PET-OMat-S (machine-learned potential) run on monoclinic MgCd₂STeSe (C2/c, monoclinic) (remark: doubtful: the cell and its end members may not have kept one structure) finished: enthalpy of mixing ΔH_mix from the Immm end members MgCd₂SSe₂ and MgCd₂STe₂ = 6.026 meV per atom